Computed values

The reaction [C2H3O2]* + Hf(OiPr)4 → OiPr* + [C2H3O2]Hf(OiPr)3 (Hf(OiPr)4 = tetraisopropoxohafnium) at a full inhibitor layer of acetic acid (bound by AcOH + NH2* → C2H3O2* + NH3; 4.3 per nm²), less one molecule per cell, on a-Si3N4 with 4.3 NH2/nm² and 4.3 NH/nm² (A = 1.16 nm² per cell) was studied in HSE06-D3(BJ)//r2SCAN+rVV10 (remark: not checked against measurements; its edge-sharing tetrahedra may be unusually reactive; one patch of a glass that a learned potential made; the slab has a lower form), where its adsorbed-product state energy with respect to the isolated reactants equals -1.15 eV and its E(separated products) − E(separated reactants) equals -0.40 eV.

Within optB88-vdW//rev-vdW-DF2, the dissociation of Al(CH3CH(CH2)CH3)2(Me-amd)* into Al(CH3CH(CH2)CH3)2* and Me-amd* on Al/Ir-terminated IrAl(110) (Me-amd: N,N'-dimethylacetamidinate) (remark: this method puts whole depositions too far uphill) is found to have an energy change of the surface reaction, each species adsorbed on its own of -0.06 eV.

Within optB88-vdW//rev-vdW-DF2, the formation of AlI* and CH3CH(CH2)CH3* from Al(CH3CH(CH2)CH3)I* on the Al3Ti(110) surface terminated by aluminum (remark: this method puts whole depositions too far uphill) is found to have an energy change of the surface reaction, each species adsorbed on its own of 0.49 eV.

Within HSE06-D3(BJ)//r2SCAN+rVV10, the reaction [C4H9S]* + Hf(OtBu)4 → OtBu* + [C4H9S]Hf(OtBu)3 (Hf(OtBu)4 = tetrakis(tert-butoxo)hafnium) at a full inhibitor layer of butanethiol (bound by BuSH + OH* → C4H9S* + H2O; 3.3 per nm²) on amorphous HfO2 with 6.7 OH per nm² (1.19 nm² cell) (remark: not checked against measurements; one patch of a glass that a learned potential made) is found to have an adsorbed-product state energy with respect to the isolated reactants of -0.48 eV.

Within optB88-vdW//rev-vdW-DF2, the elementary step *RuCl2(CO)3 + *AlH3 → *RuCl(CO)3 + *AlH3Cl on the Ru(0001) surface (remark: this method puts whole depositions too far uphill) is found to have an energy change of the surface reaction, each species adsorbed on its own of -1.14 eV.

*HCOOH → *COOH + *H over Mo(321) was studied in r2SCAN+rVV10//rev-vdW-DF2 (remark: not checked against measurements), where its energy change of the surface reaction, each species adsorbed on its own equals -0.69 eV.

the reaction SiBrCl2* → SiBrCl* + Cl* on Si-terminated C49-TiSi2(021) (axes a < c < b) was studied in rev-vdW-DF2 (remark: not checked against measurements), where its energy change of the surface reaction, each species adsorbed on its own equals -0.64 eV.

Within rev-vdW-DF2, the elementary step Mo(NH2)(CO)3* → Mo(CO)3* + NH2* on the Mo/N termination of β-Mo2N(001) (remark: this method puts whole depositions too far uphill) is found to have an energy change of the surface reaction, each species adsorbed on its own of 0.22 eV.

Within r2SCAN+rVV10, the reaction Al-O + HCl → Al-Cl + H-O of one molecule with one Al-O bond in glassy Al2O3 (one 1.76 Å bond screened for low product energy, nearest neighbours 4 O for the attacked Al and 3 Al for the leaving O, whose remaining bonds lie 97° and 128° from this one) (remark: this method missed its lab check on reaction energies; a learned potential made the glass; other bonds change too; the search is unsure in glasses with a metal; the molecule splits at another bond first; the attacked bond doesn't fully break) is found to have a product-state energy with the free molecule plus empty glass as the zero of energy (negative = more stable) of -0.48 eV.

The reaction C4H10N* → C4H9* + HN* at a full inhibitor layer of butylamine (bound by BuNH2 → C4H10N* + ½ H2; 6.1 per nm²) on clean W(110) (A = 1.48 nm² per cell) was studied in r2SCAN+rVV10 (remark: this method missed its lab check on layers' densities and losses; the products may lie far above their lowest places), where its reaction energy ΔE, products in the adsorbed state equals -0.35 eV.

Within optB88-vdW//rev-vdW-DF2, the reaction SiN(C(CH3)(NCH(CH3)2))(CH(CH3)2)* → iPr-amd* + Si* on Cu(111) (iPr-amd: N,N'-diisopropylacetamidinate) (remark: not checked against measurements) is found to have an energy change of the surface reaction, each species adsorbed on its own of 0.68 eV.

The reaction HfCpCl3 → Hf(C5H5)Cl2* + Cl* (HfCpCl3 = trichloro(cyclopentadienyl)hafnium) on hydroxylated monoclinic ZrO2(-111), with 4.5 bridging OH per nm² (1.33 nm² cell) was studied in r2SCAN+rVV10 (remark: not checked against measurements), where its adsorbed-product state energy with respect to the isolated reactants equals -3.20 eV.

Within optB88-vdW//r2SCAN+rVV10, the reaction O-H* + Ru(acac)2(CO)2 → O-Ru(acac)(CO)2* + Hacac (Ru(acac)2(CO)2 = bis(acetylacetonato)dicarbonylruthenium) on methylated amorphous SiO2 (a model of SiOCH), with 2.8 Si-CH3 and 1.4 OH per nm² (1.45 nm² cell) (remark: not checked against measurements; one patch of a glass that a learned potential made; the slab may have a lower form) is found to have an adsorbed-product state energy with respect to the isolated reactants of -1.03 eV, an E(separated products) − E(separated reactants) of 0.91 eV, a net reaction energy with reactants and products at infinite separation and the surface annealed of 0.61 eV and an energy cost of desorbing the volatile by-product of 1.94 eV.

the elementary step *Ti(NH3)Cl4 → *Ti(HCl)(NH2)Cl3 on the N/Ti-terminated (100) surface of TiN was studied in r2SCAN+rVV10//rev-vdW-DF2 (remark: this method puts whole depositions too far uphill), where its energy change of the surface reaction, each species adsorbed on its own equals 1.46 eV.

the reaction Ir(acac)(CO)2* → Ir(CH3C(O)CHC(CH2)O)(CO)2* + H* on Si-terminated IrSi(011) (axes b < a < c) (acac: acetylacetonate) was studied in RPBE//rev-vdW-DF2 (remark: this method puts whole depositions too far uphill; a bond is so stretched that an adsorbate may be little more than its pieces), where its energy change of the surface reaction, each species adsorbed on its own equals -0.41 eV.

Within optB88-vdW//rev-vdW-DF2, the reaction Al(EtCp)(CH3)* → Al(EtCp)* + CH3* on Al-terminated RuAl(100) (remark: this method puts whole depositions too far uphill) is found to have an energy change of the surface reaction, each species adsorbed on its own of 0.44 eV.

Within r2SCAN+rVV10, the reaction Si-O + HCl → Si-Cl + H-O of one molecule with one Si-O bond in porous organosilicate glass (SiCOH) with two methyl groups to three Si (modelled as Si27C18O45H54) (at one 1.62 Å bond picked as typical, with the attacked Si bonded to 3 O and 1 C, and the leaving O to 2 Si at an angle of 141° to the bond) (remark: this method missed its lab check on reaction energies; the glass is a bond-switching model) is found to have a product-state energy with the free molecule plus empty glass as the zero of energy (negative = more stable) of 0.31 eV.

the reaction Rh(C2H4)2(acac)* → Rh(C2H4)(acac)* + C2H4* on Rh(111) (acac: acetylacetonate) was studied in optB88-vdW//rev-vdW-DF2 (remark: this method puts whole depositions too far uphill), where its energy change of the surface reaction, each species adsorbed on its own equals -0.09 eV.

Within optB88-vdW//rev-vdW-DF2, the reaction SiClI* → SiI* + Cl* on Ni-terminated δ-Ni2Si(100) (axes b < a < c) (remark: not checked against measurements; an adsorbate has partly split; a bond is so stretched that an adsorbate may be little more than its pieces) is found to have an energy change of the surface reaction, each species adsorbed on its own of 0.11 eV.

The reaction OH* + MeSO3H → O3SMe* + H2O (surface group's replacement) on hydroxylated hexagonal La2O3(0001) (10.0 OH nm⁻²) (A = 1.20 nm² per surface cell) was studied in HSE06-D3(BJ)//r2SCAN+rVV10 (remark: not checked against measurements), where its energy change from the separated reactants to the separated products, at the energetically preferred site found equals -1.93 eV.

Within r2SCAN+rVV10, the reaction Si3H8(g) → SiH(SiH3)2* + H* (dissociative adsorption; SiH(SiH3)2 goes to the Ge atom and H to the Si atom) at neighbouring atoms of two dimers in one row (bare Si and bare Ge) on clean Si(001) 2×1 (A = 2.36 nm² per surface cell) (remark: not checked against measurements; a state with two lone dangling bonds may have a lower, spin-polarized form) is found to have a product energy referenced to the separated reactants of -2.15 eV.

Within r2SCAN+rVV10//rev-vdW-DF2, SiCl3N(CH3)2* dissociation to SiCl2N(CH3)2* + Cl* on the NiSi(111) surface exposing both Ni and Si (remark: not checked against measurements) is found to have an energy change of the surface reaction, each species adsorbed on its own of -1.89 eV.

Within RPBE//rev-vdW-DF2, the surface reaction CHCHC_ads → CHC_ads + CH_ads on NiSi2(111), Si termination (remark: not checked against measurements) is found to have an energy change of the surface reaction, each species adsorbed on its own of 1.55 eV.

the reaction Ni(Cp)* → Ni* + (Cp)* on Al/Ni-terminated NiAl(110) was studied in rev-vdW-DF2 (remark: this method puts whole depositions too far uphill), where its energy change of the surface reaction, each species adsorbed on its own equals 1.39 eV.

The reaction SiH2I2(g) → SiH2I* + I* (dissociative adsorption; the two halves go to neighbouring atoms of two dimers in one row) at whichever two nearby dimer atoms give the lowest path (bare Si and bare Si) on clean Si(001)-2×1 (2.36 nm² cell) was studied in RPBE//r2SCAN+rVV10 (remark: not checked against measurements; a state with two lone dangling bonds may have a lower, spin-polarized form), where its product energy referenced to the separated reactants equals -1.65 eV.

Within r2SCAN+rVV10//rev-vdW-DF2, CHC(CH)OH* → CHCOH* + CH* on Ni(111) (remark: not checked against measurements) is found to have an energy change of the surface reaction, each species adsorbed on its own of -0.04 eV.

Within rev-vdW-DF2, the reaction HCO* → CO* + H* on Al-terminated Al3Ta(110) (remark: not checked against measurements) is found to have an energy change of the surface reaction, each species adsorbed on its own of 0.34 eV.